DFT results

Q: What does r2SCAN+SOC give for Pd3TeSe3 (Cm) (remark: doubtful: it includes the strain energy of another functional's geometry)?
A: The alloy formation enthalpy from the C2/m parent compounds Pd3Te4 and Pd3Se4 is 10.77 meV/atom.